Compound; Symmetry; Case; Functional; Remark; Result
CHfSZr; #160; -; r²SCAN; -; enthalpy of formation -1.56 eV/atom
1T-HfTe2; P-3m1; at 1.5 GPa; rev-vdW-DF2; -; lowest ω_opt(Γ) (< 0 if imaginary) 95.82 cm⁻¹
AsKLi2; #166; -; GGA-PBEsol; -; "hole effective mass (harmonic mean over directions) 0.306 m_0; modulus of rigidity (Hill average) 15.87 GPa; modulus of elasticity (Hill average) 38.05 GPa; elastic stiffness coefficient c11 77.32 GPa; elastic stiffness coefficient c12 11.06 GPa"
NbRu3Ti2; #123; -; LDA; doubtful: it includes the strain energy of another functional's geometry; enthalpy of formation -0.54 eV/atom
NiSi4Ti; #123; +0.8% (100) biaxial strain; r2SCAN+rVV10; -; "density of electronic states g(E) within roughly 0.2 eV on either side of the Fermi level 0.351 states/eV per atom; free-carrier plasma energy averaged over all directions 4.017 eV; orientation-averaged ρλ product 16.17 10⁻¹⁶ Ω m²; E_strained − E_unstrained 1.712 meV/atom; average in-plane stress (σ_xx + σ_yy)/2 (tensile > 0) 2.416 GPa"
SrCu2Te2; I4/mmm; -; LDA (VWN); -; hole effective mass (harmonic mean over directions) 0.455 m_0
Be2Cd2STe3; Pmm2; -; GGA-PBEsol; -; "hole effective mass (harmonic mean over directions) 0.264 m_0; modulus of rigidity (Hill average) 22.13 GPa; modulus of elasticity (Hill average) 58.49 GPa; Poisson's ratio from the Hill-averaged bulk and shear moduli 0.322; longitudinal sound speed in the polycrystalline material 3.949 km/s"
KLi2RbSe2; #99; constrained to the RbKLi2S2 lattice; r2SCAN+D3(BJ); -; theoretical minimum vertical band gap 3.579 eV